crystal	space group	case	functional	result
orthorhombic Sr3Ru2O7 (bilayer strontium ruthenate)	#68	ruthenium-site antimony (Sb_Ru), 1 out of 8	r²SCAN	length of lattice vector a 5.548 Å; b-axis length 20.65 Å; c 5.547 Å; mean dopant–neighbour distance over the 6 closest atoms 1.971 Å; volumetric strain based on volume per atom 0.978 %
LaNbO4	I41/a	Al substituting for Nb, 1 in 8	r²SCAN	length of lattice vector a 5.390 Å; c 11.66 Å; mean dopant–neighbour distance over the 4 closest atoms 1.785 Å; volumetric strain based on volume per atom -0.296 %
trigonal Hf3ZrSe4Te4	#156	tellurium-site arsenic (As_Te) (site 2 of 4), 1 out of 12	r2SCAN+D3(BJ)	length of lattice vector a 3.836 Å; c 26.05 Å; mean dopant–neighbour distance over the 3 closest atoms 2.629 Å; volumetric strain based on volume per atom -0.829 %
rhombohedral ordered Rb2S0.5Se0.5	#166	rubidium-site strontium (Sr_Rb) (10-fold site), 1 out of 16	r²SCAN	length of lattice vector a 5.605 Å; c 27.36 Å; mean dopant–neighbour distance over the 10 closest atoms 3.637 Å; volumetric strain based on volume per atom 0.271 %
tetragonal TiNb2Mo5	#139	titanium-site vanadium, 1 out of 4	r²SCAN	length of lattice vector a 6.359 Å; c 6.356 Å; mean dopant–neighbour distance over the 8 closest atoms 2.722 Å; volumetric strain based on volume per atom -0.427 %
CaGa4O7	C2/c	Ta substituting for Ca, 1 in 4	r²SCAN	length of lattice vector a 12.94 Å; b-axis length 9.115 Å; c 5.605 Å; mean dopant–neighbour distance over the 5 closest atoms 2.149 Å; volumetric strain based on volume per atom -1.068 %
cubic CrIr3	#221	iridium-site cobalt (Co_Ir), 1 out of 24	GGA-PBEsol	length of lattice vector a 3.766 Å; mean dopant–neighbour distance over the 12 closest atoms 2.636 Å; volumetric strain based on volume per atom -0.837 %
Zr3Ag	Pm-3n	Pd substituting for Ag, 25% Pd	r²SCAN	length of lattice vector a 5.531 Å; mean dopant–neighbour distance over the 12 closest atoms 3.065 Å; volumetric strain based on volume per atom -0.861 %
6H-barium ruthenate	-	ruthenium-site tin (Sn_Ru) (site 2 of 2), 1 out of 6	r²SCAN	length of lattice vector a 5.752 Å; c 14.12 Å; mean dopant–neighbour distance over the 6 closest atoms 2.055 Å; volumetric strain based on volume per atom 2.150 %
tetragonal Fr2PtH2	#139	platinum-site rhodium (Rh_Pt), 1 out of 5	r²SCAN	length of lattice vector a 4.504 Å; c 13.67 Å; mean dopant–neighbour distance over the 2 closest atoms 1.719 Å; volumetric strain based on volume per atom -0.297 %
tetragonal Ba3SiO5 (tribarium silicate)	#140	barium-site cesium (Cs_Ba) (8-fold site), 1 out of 12	r²SCAN	length of lattice vector a 7.302 Å; c 11.39 Å; mean dopant–neighbour distance over the 8 closest atoms 2.963 Å; volumetric strain based on volume per atom 1.063 %
YRh3B2	P6/mmm	C substituting for B, 1 in 12	r²SCAN	length of lattice vector a 5.368 Å; c 3.137 Å; mean dopant–neighbour distance over the 6 closest atoms 2.152 Å; volumetric strain based on volume per atom -0.228 %